First-principles data

According to MACE-MPA-0 (machine-learned potential), Co5Pt4 (I4/mmm) has a cell volume per atom of 13.3 Å³ per atom. According to HSE06, a (110) film of Ti-Ir-Cu compound Ti4IrCu (thickness t ≈ 8 Å) has an average DOS within approximately ±0.2 eV of the Fermi level of 0.543 states/eV per atom. According to OFR2, RhNiCu2Al4 (Amm2) has an average DOS within approximately ±0.4 eV of the Fermi level of 0.319 states/eV per atom. At the r2SCAN level, the (100) surface of tetragonal ScRuCoP2 (scandium ruthenium cobalt phosphide) (I-4m2) (5.7 Å slab) shows an average DOS within approximately ±0.2 eV of the Fermi level of 0.686 states/eV per atom. At the HSE06 level, orthorhombic Ta-Mo-Ru-Co compound TaMoRuCo5 (Amm2) shows a calculated electronic band gap of 0.00 eV. At the B3LYP level, substitutional iridium on the calcium site (Ir_Ca) (site 1 of 2) in monoclinic Ca3V2O8 (calcium vanadium oxide) (C2/m) (1 in every 12 substituted) shows a total magnetization of the cell of 1 Bohr magnetons and a largest on-site spin moment of 0.832 Bohr magnetons. At the LDA level, a sheet of GeS (remark: doubtful) shows an IP of 6.67 eV. At the r2SCAN level, substitutional zinc on the nickel site (ZnNi) (next to 4 Co and 8 Ni) in tetragonal Co-Ni-Cu compound CoNi6Cu (P4/mmm) (1 in every 24 substituted) shows an average DOS within approximately ±0.4 eV of the Fermi level of 0.984 states/eV per atom, a spin polarization near the Fermi level of -69.03 %, a total magnetization of the cell of 22.43 Bohr magnetons and a largest on-site spin moment of 2.074 Bohr magnetons.